Formula  Space group  System  Theory  Remark  Result  experiment
montroydite (HgO)  -  +0.75% uniaxial strain along [100]  rev-vdW-DF2  -  lowest Γ-point phonon frequency excluding acoustic modes (imaginary reported as negative) 36.67 1/cm  -
Al5NPAs3  Imm2  on the lattice of Ga5NPAs3  r2SCAN meta-GGA  -  hole effective mass (harmonic mean over directions) 0.311 mₑ  -
trigonal InGa2TeSe2  P3m1  at 2 GPa  rev-vdW-DF2  -  cell volume per atom 26.7 Å³/atom  -
trigonal TiWAl10  P312  -  EAM (force field)  -  cell volume per atom 17.0 Å³/atom  -
Cs2NaScCl6 double perovskite  Fm-3m  -  mBEEF  doubtful: the result may have an error that comes from the set-up or the analysis  me* 4.02 mₑ  -
rhombohedral ordered PtS0.5Se0.5Te  R3m  -  LDA (VWN)  -  average DOS within approximately ±0.2 eV of the Fermi level 0.542 states/eV per atom  -
tetragonal GeO2  -  -  MACE-MPA-0 (machine-learned potential)  -  elastic tensor component C44 138.6 GPa; Poisson's ratio (Voigt–Reuss–Hill average) 0.238; vL (polycrystal) 7.955 km/s; polycrystalline shear wave velocity 4.666 km/s; elastic Debye temperature θD 721.4 K  C44 = 161.5 GPa (rutile structure, 298 K), Poisson's ratio = 0.26 (tetragonal, isotropic average), longitudinal speed of sound = 8.56 km/s (rutile, 293 K, Hill average of single-crystal elastic constants, ultrasonic pulse), transverse speed of sound = 4.9 km/s (rutile, 298 K), Debye temperature = 773.3 K (rutile, 293 K, from elastic constants, Hill average of single-crystal elastic constants, ultrasonic pulse)
orthorhombic C8H6I2N2  Pca21  -  r2SCAN+D3(BJ)  -  hole effective mass (harmonic mean over directions) 2.406 mₑ  -
monoclinic Si5Se6  C2/m  -  MACE-MPA-0 (machine-learned potential)  -  bulk modulus B 30 GPa  -
Pb2CdSnS4  R-3m  on the lattice of Pb2CdSnSe4  DFT (PBEsol)  -  theoretical direct band gap 0.454 eV  -
trigonal Lu3Cu3SeS5  P31m  +4.5% shear strain between [1-100] and [11-20]  DFT (PBEsol)  -  hole effective mass (harmonic mean over directions) 0.381 mₑ; E_strain 5.576 meV/atom; σ_shear 2.062 GPa  -
tetragonal BeCu2GeS4  I-4  -1% biaxial strain in the (001) plane  r2SCAN meta-GGA  -  cell volume per atom 17.0 Å³/atom  -
cubic SrTiIrAl  F-43m  -  DFT (PBEsol)  -  formation enthalpy -0.08 eV per atom  -
cubic Mg6SnSiNF  F-43m  -1.6% uniaxial strain along [111]  r2SCAN meta-GGA  -  theoretical band gap 0.00 eV  -
tetragonal Nb5O2  I4/mmm  -  HSE06+D3(BJ)  without LO-TO splitting  highest Γ-point phonon frequency 492 1/cm  -
triclinic BeAg2GeTe3S  P1  -  r2SCAN meta-GGA  -  absorption edge at α = 10 μm⁻¹ 1.499 eV; R at 589 nm 27.80 %; refractive index at 589 nm 2.690; k at 589 nm 1.135; refractive index at 193 nm 1.731; k at 193 nm 2.046  -
cubic Sc3Sn  Pm-3m  -  DFT (PBEsol)  -  average DOS within approximately ±0.2 eV of the Fermi level 1.989 states/eV per atom; mean magnitude of the group velocity on the Fermi surface 1.777 10⁵ m/s  -
tetragonal CoPd4Ni2Fe  P4mm  -  r2SCAN meta-GGA  -  average DOS within approximately ±0.2 eV of the Fermi level 0.959 states/eV per atom; spin polarisation in the vicinity of the Fermi level -71.16 %; largest on-site spin moment 3.266 μ_B  -
rhombohedral LiSc2BiO6  R3  -2.25% biaxial strain in the (0001) plane, other dimensions held  HSE06 hybrid DFT  -  mean distance to the closest neighbouring atom 2.027 Å; minimum first-shell distance around Li 2.030 Å; longest Li bond length in the first coordination shell 2.030 Å  -
monoclinic Mn3Ni7  C2/m  -  DFT (PBEsol)  not the ground state; without LO-TO splitting  highest Γ-point phonon frequency 297 1/cm  -
tetragonal BaPbSe3  I4/mcm  -  r2SCAN meta-GGA  -  cell volume per atom 33.4 Å³/atom  -
trigonal ZrNb2Si2C5  P3m1  P3m1 order with 10% unlike pairs  r2SCAN meta-GGA  -  formation enthalpy -0.11 eV per atom  -
trigonal ordered Hg0.5Zn0.5Se0.875Te0.125  P3m1  -  r2SCAN meta-GGA  -  formation enthalpy -0.48 eV per atom  -
hexagonal Hf4AuZnC2  P-6m2  -  DFT (PBEsol)  -  average DOS within approximately ±0.2 eV of the Fermi level 0.582 states/eV per atom  -